Computed values

Calculations on the (11-20) surface of GaAuCr4C2 (space group P-6m2) (7.1 Å film) with MACE-MPA-0 (machine-learned potential) yield an E_surf of 2.07 J/m^2.
Calculations on the (11-20) surface of In3CuCo (space group P3m1) (6.6 Å film) with r²SCAN yield an E_surf of 1.00 J/m^2.
Calculations on the (10-10) surface of tantalum hemicarbide (space group P-31m) (12.4 Å film) with GGA-PBEsol yield an E_surf of 3.66 J/m^2.
Calculations on the (100) surface of Mo2Rh2Pt5 (space group C2/m) (4.1 Å film) with PET-OMat-S (machine-learned potential) yield an E_surf of 2.15 J/m^2.
With HSE, we obtain for the (010) surface of Cs2Sb (space group Pnma) (9.5 Å film) (remark: doubtful: it includes the strain energy of another functional's geometry) an E_surf of 0.22 J/m^2.
Calculations on the (110) surface of InMnTi2 (space group P4/mmm) (6.4 Å film) with WC (remark: doubtful: it includes the strain energy of another functional's geometry) yield an E_surf of 1.97 J/m^2.
With MACE-MPA-0 (machine-learned potential), we obtain for the (10-10) surface of Co2Ga2Ge (space group P-3m1) (6.8 Å film) an E_surf of 1.65 J/m^2.
Calculations on the (11-20) surface of Cu2MgSe2 (space group R-3m) (3.9 Å film) with MACE-MPA-0 (machine-learned potential) yield an E_surf of 0.32 J/m^2.
With r2SCAN+D4, we obtain for the (010) surface of AgSr5O6 (space group C2/m) (5.3 Å film) an E_surf of 1.48 J/m^2.
With MS-B86bl, we obtain for the (100) surface of NiPdCaP2 (space group I-4m2) (4.0 Å film) (remark: doubtful: it includes the strain energy of another functional's geometry) an E_surf of 0.89 J/m^2.
Calculations on the (110) surface of BiSn6Ni (space group C2/m) (17.1 Å film) with HISS (remark: doubtful: it includes the strain energy of another functional's geometry) yield an E_surf of 0.54 J/m^2.
With PET-MAD-S 1.6 (machine-learned potential), we obtain for the (10-10) surface of RhHfAs (space group P-62m) (5.7 Å film) an E_surf of 2.07 J/m^2.